Computed values

Crystal  Symmetry  System  Method  Surface energy [J/m²]  expt.
BiInS$_3$(103) surface  Pnma, orthorhombic  BiS termination above S, 3 S, InS and BiIn  r2SCAN+rVV10  0.49  -
TaNiGa(110) surface  F-43m, cubic  a half layer of TaNiGa termination above TaNiGa  DFT-r2SCAN  2.83  -
EuCuP  P63/mmc  (10-12) surface, ending in CuP over 2 Eu  DFT-r2SCAN  0.99  -
Sc2MgO  R-3m  (10-11) surface, ending in half a plane of Mg over Sc  DFT-r2SCAN  1.27  -
Cu$_2$GeO$_3$(010) surface  Cc, monoclinic  O termination above Cu  DFT-r2SCAN  0.15  -
ZrMn4Al  F-43m  (110) surface, ending in half a plane of Mn over ZrMn2Al  DFT-r2SCAN  1.67  -
Sc$_3$Se$_4$(110) surface  Cmmm, orthorhombic  a half layer of Sc termination above 2 Se  DFT-r2SCAN  0.78  -
MgRu$_2$Ga$_2$(210) surface  P4/mbm, tetragonal  a half layer of Mg termination above Ga  DFT-r2SCAN  1.71  -
Tb$_4$Fe$_3$B$_6$(110) surface  C2/m, monoclinic  a half layer of B termination above Tb, Tb, 2 B and Fe  DFT-r2SCAN  1.94  -
Mn$_2$Au(110) surface  I4/mmm, tetragonal  Mn$_2$Au termination above Mn$_2$Au  DFT-r2SCAN  1.40  -
t-zirconium oxide(100) surface  -  ZrO$_2$ termination above ZrO$_2$  DFT-r2SCAN  1.44  ZrO2 (tetragonal, P42/nmc): mean surface energy = 0.9 J/m² (powder, nanostructure, surface enthalpy, nanocrystalline, area from XRD crystallite size, oxide melt solution calorimetry)
Ca$_2$Mn$_3$O$_8$(100) surface  C2/m, monoclinic  Ca termination above 4 O  r2SCAN+U  1.12  -